Computed values

We ran r²SCAN on tetragonal KCa2Ni2Ru4Si2P4 in I4/mmm and found that its net moment is 0.0 μB per atom.
We ran r²SCANh on orthorhombic Ba6SrAgSn8O24 in Amm2 and found that its net moment is 0.0 μB per atom.